We ran r2SCAN+rVV10 on a Pd monomer on Ru(10-10) (remark: this method missed its lab check on barriers; the slab's magnetism may be an artefact) and found that its lowest-barrier direction's hop activation energy is 0.339 eV and its adatom migration barrier for hopping in the second most favourable direction is 1.196 eV.
When a single Mn adatom on 3% biaxially tensile-strained Rh(111) is calculated with RPBE (remark: not checked against measurements), the lowest-barrier direction's hop activation energy is 0.132 eV.
We ran DFT (PBEsol) on a single V adatom on Cu(111) (remark: the same calculation in r2SCAN+rVV10 missed its lab check on barriers) and found that its lowest-barrier direction's hop activation energy is 0.020 eV.
We ran HSE06//r2SCAN+rVV10 on a single Ti atom adsorbed on Si(111) with a monolayer of F (one atop each top-layer Si atom) (remark: the same calculation in r2SCAN+rVV10 missed its lab check on barriers; the adatom is metastable, as it's lower once it enters or rearranges the surface; it may sink or react before it hops; the program warned about an electronic state; an idealized termination) and found that its lowest-barrier direction's hop activation energy is 0.394 eV.
We ran DFT (PBEsol) on a single C adatom on monolayer h-BN (remark: the same calculation in r2SCAN+rVV10 missed its lab check on barriers; the adatom is metastable, as it's lower once it enters or rearranges the surface; assumes that the spin changes freely along the path) and found that its lowest-barrier direction's hop activation energy is 0.440 eV.
We ran HSE06//r2SCAN+rVV10 on one Ni adatom on 4H-polytype SiC(0001) with every top Si capped by one H (remark: the same calculation in r2SCAN+rVV10 missed its lab check on barriers) and found that its lowest-barrier direction's hop activation energy is 0.417 eV.
When one lead atom adsorbed on a 1T-phase PtSe2 monolayer is calculated with r2SCAN+rVV10 (remark: this method missed its lab check on barriers; may depend on the cell and k-mesh), the lowest-barrier direction's hop activation energy is 0.056 eV.
When one tungsten atom adsorbed on a 1T-phase HfSe2 monolayer is calculated with DFT (PBEsol) (remark: the same calculation in r2SCAN+rVV10 missed its lab check on barriers), the lowest-barrier direction's hop activation energy is 1.053 eV.
When a H monomer on V(110) is calculated with DFT (PBEsol) (remark: the same calculation in r2SCAN+rVV10 missed its lab check on barriers), the lowest-barrier direction's hop activation energy is 0.290 eV.
We ran rev-vdW-DF2 on a single nickel adatom on a bare ZrN(100) surface (remark: the same calculation in r2SCAN+rVV10 missed its lab check on barriers; the program warned about an electronic state) and found that its lowest-barrier direction's hop activation energy is 0.596 eV.
We ran DFT (PBEsol) on a single Mo adatom on Al(111) with Ga in a quarter of its top layer (remark: not checked against measurements; the adatom is metastable, as it's lower once it enters or rearranges the surface; functionals disagree on its spin; the added element's arrangement is assumed) and found that its lowest-barrier direction's hop activation energy is 0.442 eV and its energy barrier for the exchange mechanism with a surface atom is 0.034 eV.
When a single Mn adatom on 3% biaxially tensile-strained W(110) is calculated with DFT (PBEsol) (remark: not checked against measurements; functionals disagree on its spin), the lowest-barrier direction's hop activation energy is 0.411 eV.
When a single Mg adatom on monolayer WSe2 is calculated with rev-vdW-DF2 (remark: the same calculation in r2SCAN+rVV10 missed its lab check on barriers), the lowest-barrier direction's hop activation energy is 0.027 eV.
When a single Sn atom adsorbed on clean orthorhombic NiSi(010) (Pnma axes, b shortest) is calculated with r2SCAN+rVV10 (remark: this method missed its lab check on barriers; probably depends on the cell's size; the thin slab distorts; the surface is metastable, as it has a lower form), the lowest-barrier direction's hop activation energy is 0.724 eV and the adatom migration barrier for hopping in the second most favourable direction is 0.821 eV.
When a single oxygen adatom on a bare TaC(100) surface is calculated with RPBE (remark: the same calculation in r2SCAN+rVV10 missed its lab check on barriers), the lowest-barrier direction's hop activation energy is 1.402 eV.
When a P monomer on Ir(100) is calculated with DFT (PBEsol) (remark: the same calculation in r2SCAN+rVV10 missed its lab check on barriers), the lowest-barrier direction's hop activation energy is 1.308 eV.
We ran r2SCAN+rVV10 on a N monomer on Mo(211) (remark: this method missed its lab check on barriers; the slab's magnetism may be an artefact) and found that its lowest-barrier direction's hop activation energy is 0.655 eV.
We ran DFT (PBEsol) on a Ge monomer on Pt(111) (remark: the same calculation in r2SCAN+rVV10 missed its lab check on barriers) and found that its lowest-barrier direction's hop activation energy is 0.252 eV.
We ran RPBE on a Zr monomer on Au(111) (remark: the same calculation in r2SCAN+rVV10 missed its lab check on barriers; the adatom is metastable, as it's lower once it enters or rearranges the surface) and found that its lowest-barrier direction's hop activation energy is 0.035 eV and its energy barrier for the exchange mechanism with a surface atom is 0.079 eV.